DFT results

When the reaction SiCl4* → SiCl3* + Cl* on Si-terminated PtSi(011) (axes b < a < c) precovered with 5.1 Cl per nm² (1.58 nm² cell) is calculated with harmonic transition-state theory on optB88-vdW//rev-vdW-DF2 (remark: the same calculation in rev-vdW-DF2 missed its lab check on clean surfaces' barriers; the surface itself rearranges; the layer rearranges into a higher form than its reference, and a lower one may exist; the barrier may be too high, as the path starts above the reactants' lowest state), the log10 of the site-normalized backward rate constant in s⁻¹ at unit coverages, 300 °C is 5.6.
When the reaction SiI3OCH(CH3)2* → CH3CH(CH3)O* + SiI3* on Si-terminated C49-TiSi2(021) (axes a < c < b) is calculated with harmonic transition-state theory on RPBE//rev-vdW-DF2 (remark: the surface itself rearranges; an adsorbate has partly split; only an estimate, as no saddle converged; further bonds break past the saddle), the log10 of the site-normalized backward rate constant in s⁻¹ at unit coverages, 300 °C is 2.1.
We ran harmonic transition-state theory on rev-vdW-DF2 on the reaction Rh(MeCp)(chd)* → Rh(cyclo[C(CH2)CHCHCHCH])(chd)* + H* on Rh(111) (chd: 1,3-cyclohexadiene) (remark: this method missed its lab check on barriers; an adsorbate's ring lies on the surface, and has nearly left its metal) and found that its log10 of the site-normalized backward rate constant in s⁻¹ at unit coverages, 300 °C is -8.1.
When the reaction W(C2H5)Br4* → WBr4* + C2H5* on W(110) is calculated with harmonic transition-state theory on RPBE//rev-vdW-DF2 (remark: only an estimate, as no saddle converged; a reactant or product has no intact minimum), the log10 of the site-normalized backward rate constant in s⁻¹ at unit coverages, 300 °C is -1.9.
We ran harmonic transition-state theory on optB88-vdW//rev-vdW-DF2 on the reaction of adsorbed CH3OH with adsorbed F to give adsorbed CH3O and adsorbed HF on Ru(0001) pre-covered with 11.8 F atoms per nm² (cell cross-section 1.02 nm^2) (remark: the same calculation in rev-vdW-DF2 missed its lab check on clean surfaces' barriers; an adsorbed state may be short-lived; only an estimate, as no saddle converged) and found that its log10 of the site-normalized backward rate constant in s⁻¹ at unit coverages, 300 °C is 3.3.
When the reaction MoF* → Mo* + F* on Si-terminated Mo3Si(110) precovered with 14.8 Si per nm² (1.35 nm² cell) is calculated with harmonic transition-state theory on optB88-vdW//rev-vdW-DF2 (remark: the same calculation in rev-vdW-DF2 missed its lab check on clean surfaces' barriers; the surface itself rearranges; the layer rearranges into a higher form than its reference, and a lower one may exist; an adsorbed state may be short-lived; the layer has a lower arrangement that the search missed; the barrier may be too high, as the path starts above the reactants' lowest state; the saddle has no imaginary mode on a rigid slab; a lower path, on which other bonds change too, may exist), the log10 of the site-normalized backward rate constant in s⁻¹ at unit coverages, 300 °C is 4.3.
We ran harmonic transition-state theory on RPBE//rev-vdW-DF2 on the reaction TaH(NH3)Cp2* → Ta(NH3)Cp2* + H* on N-terminated ε-TaN(10-11) (remark: the barrier may be far too high, as the path may not begin at the reactant's lowest pose) and found that its log10 of the site-normalized backward rate constant in s⁻¹ at unit coverages, 300 °C is 4.1.
When Si2H6* → SiH3SiH2* + H* on the Si-terminated TaSi2(10-12) surface with 7.9 CH3/nm² preadsorbed (cell cross-section 1.53 nm^2) is calculated with harmonic transition-state theory on RPBE//rev-vdW-DF2 (remark: the surface itself rearranges; the layer rearranges into a higher form than its reference, and a lower one may exist; an adsorbed state may be short-lived; the layer has a lower arrangement that the search missed; the barrier may be too low, as DFT didn't follow the whole path), the log10 of the site-normalized backward rate constant in s⁻¹ at unit coverages, 300 °C is 2.4.
When the reaction Sc(MeCp)3* → Sc(cyclo[C(CH2)CHCHCHCH])(MeCp)2* + H* on Sc/Si-terminated ScSi(010) (axes c < a < b) is calculated with harmonic transition-state theory on RPBE//rev-vdW-DF2 (remark: an adsorbate's ring lies on the surface, and has nearly left its metal), the log10 of the site-normalized backward rate constant in s⁻¹ at unit coverages, 300 °C is -0.3.
We ran harmonic transition-state theory on RPBE//rev-vdW-DF2 on NiCl2* + H* -> NiCl* + HCl* on Ni/Si-terminated NiSi(111), H precoverage 2.6 per nm² (cell cross-section 1.16 nm^2) (remark: the layer rearranges into a higher form than its reference, and a lower one may exist; the barrier may be too low, as DFT didn't follow the whole path) and found that its log10 of the site-normalized backward rate constant in s⁻¹ at unit coverages, 300 °C is 8.9.
When the elementary step MoCl5(ads) + SiI3(ads) → MoCl4(ads) + SiClI3(ads) on Si-terminated hexagonal MoSi2(10-11) is calculated with harmonic transition-state theory on RPBE//rev-vdW-DF2 (remark: the surface itself rearranges; the path may rise further; a much lower path may exist; only an estimate, as no saddle converged), the log10 of the site-normalized backward rate constant in s⁻¹ at unit coverages, 300 °C is 0.8.
We ran harmonic transition-state theory on RPBE//rev-vdW-DF2 on the splitting of surface-bound SiH2I2 into adsorbed SiHI2 and one hydrogen adatom on the silicon-terminated (10-12) face of NbSi2 precovered with 5.2 iodine atoms per square nanometer (cell cross-section 1.53 nm^2) (remark: the surface itself rearranges) and found that its log10 of the site-normalized backward rate constant in s⁻¹ at unit coverages, 300 °C is 5.0.
When the surface reaction NH3* + F* → NH2* + HF* on D0₂₃-structured ZrAl3(110) terminated by Al is calculated with harmonic transition-state theory on r2SCAN+rVV10//rev-vdW-DF2 (remark: the same calculation in rev-vdW-DF2 missed its lab check on barriers), the log10 of the site-normalized backward rate constant in s⁻¹ at unit coverages, 300 °C is 6.8.
We ran harmonic transition-state theory on rev-vdW-DF2 on the reaction Si2H6* + Cl* → SiH3SiH2* + HCl* on Si-terminated TiSi(210) (axes b < c < a) (remark: this method missed its lab check on barriers; only an estimate, as no saddle converged) and found that its log10 of the site-normalized backward rate constant in s⁻¹ at unit coverages, 300 °C is 10.4.
When the reaction MoCp2Cl2* + SiH3* → MoCp2Cl* + SiH3Cl* on Mo(110) is calculated with harmonic transition-state theory on optB88-vdW//rev-vdW-DF2 (remark: the same calculation in rev-vdW-DF2 missed its lab check on barriers; an adsorbate's ring lies on the surface, and has nearly left its metal; the barrier may be far too high, as the path may not begin at the reactant's lowest pose; only an estimate, as no saddle converged), the log10 of the site-normalized backward rate constant in s⁻¹ at unit coverages, 300 °C is -20.2.
When the reaction Si3H8* → SiH3SiH2SiH2* + H* on Ni-terminated δ-Ni2Si(100) (axes b < a < c) precovered with 5.7 CO per nm² (1.05 nm² cell) is calculated with harmonic transition-state theory on RPBE//rev-vdW-DF2 (remark: the layer rearranges into a higher form than its reference, and a lower one may exist), the log10 of the site-normalized backward rate constant in s⁻¹ at unit coverages, 300 °C is 10.8 and the log10 of the reactive uptake coefficient at 300 °C, excluding site blocking by the layer is -4.8.
We ran harmonic transition-state theory on rev-vdW-DF2 on the reaction Si2H6* → SiH3SiH2* + H* on Si-terminated IrSi(011) (axes b < a < c) precovered with 4.4 PF3 per nm² (cell cross-section 1.57 nm^2) (remark: this method missed its lab check on clean surfaces' barriers; the surface itself rearranges; a bond is so stretched that an adsorbate may be little more than its pieces; the saddle has no imaginary mode on a rigid slab) and found that its log10 of the site-normalized backward rate constant in s⁻¹ at unit coverages, 300 °C is 8.3.
When the dissociation of adsorbed SiHCl3 into adsorbed SiHCl2 and adsorbed Cl on the Si-terminated (011) surface of MnP-type RhSi (b < a < c setting) precovered with 20.2 Rh per nm² (cell cross-section 1.58 nm^2) is calculated with harmonic transition-state theory on optB88-vdW//rev-vdW-DF2 (remark: the same calculation in rev-vdW-DF2 missed its lab check on clean surfaces' barriers; the saddle is mainly another motion than the bond's breaking), the log10 of the site-normalized backward rate constant in s⁻¹ at unit coverages, 300 °C is -10.8 and the log10 of the reaction probability per gas-surface collision at 300 °C is 0.0.
We ran harmonic transition-state theory on rev-vdW-DF2 on the reaction Si3H8* → SiH3SiH2* + SiH3* on Si-terminated CoSi2(111) precovered with 2.7 Me-amd per nm² (1.49 nm² cell, Me-amd: N,N'-dimethylacetamidinate) (remark: this method missed its lab check on clean surfaces' barriers; the layer rearranges into a higher form than its reference, and a lower one may exist; the layer has a lower arrangement that the search missed; the barrier may be too high, as the path starts above the reactants' lowest state) and found that its log10 of the site-normalized backward rate constant in s⁻¹ at unit coverages, 300 °C is -8.6.
We ran harmonic transition-state theory on rev-vdW-DF2 on the reaction Ir(EtCp)(cod)* → Ir(cyclo[C(CHCH3)CHCHCHCH])(cod)* + H* on Ir(111) (cod: 1,5-cyclooctadiene) (remark: this method missed its lab check on barriers; an adsorbate's ring lies on the surface, and has nearly left its metal) and found that its log10 of the site-normalized backward rate constant in s⁻¹ at unit coverages, 300 °C is -15.6.
When the reaction MoH2(cyclo[CCHCHCHCH])(Cp)* → MoH2(Cp)* + cyclo[CCHCHCHCH]* on Mo/N-terminated β-Mo2N(001) is calculated with harmonic transition-state theory on optB88-vdW//rev-vdW-DF2 (remark: the same calculation in rev-vdW-DF2 missed its lab check on barriers), the log10 of the site-normalized backward rate constant in s⁻¹ at unit coverages, 300 °C is 9.1.
When SiH2Cl2(a) → SiH2Cl(a) + Cl(a) on Si-terminated t-WSi2(112) predosed to a coverage of 6.4 Br atoms/nm² (cell cross-section 1.24 nm^2) is calculated with harmonic transition-state theory on rev-vdW-DF2 (remark: this method missed its lab check on clean surfaces' barriers; the surface itself rearranges; the layer rearranges into a higher form than its reference, and a lower one may exist; the layer has a lower arrangement that the search missed), the log10 of the site-normalized backward rate constant in s⁻¹ at unit coverages, 300 °C is -3.5.
When the reaction [CH3][N]1[SiH]2[N]([CH3])[C]12[CH3]* → [CH3][N]1[Si]2[N]([CH3])[C]12[CH3]* + H* on Co(0001) is calculated with harmonic transition-state theory on optB88-vdW//rev-vdW-DF2 (remark: the same calculation in rev-vdW-DF2 missed its lab check on barriers; it probably has a faster way to split), the log10 of the site-normalized backward rate constant in s⁻¹ at unit coverages, 300 °C is 10.9 and the log10 of the reaction probability per gas-surface collision at 300 °C is 0.0.
We ran harmonic transition-state theory on r2SCAN+rVV10//rev-vdW-DF2 on the reaction CH3CHCH2* → CH2CHCH2* + H* on Al/Co-terminated CoAl(110) precovered with 6.6 AlCl per nm² (0.91 nm² cell) (remark: the same calculation in rev-vdW-DF2 missed its lab check on clean surfaces' barriers; an adsorbed state may be short-lived; the layer rearranges into a higher form than its reference, and a lower one may exist; the slab's lower magnetic state isn't used) and found that its log10 of the site-normalized backward rate constant in s⁻¹ at unit coverages, 300 °C is 4.4.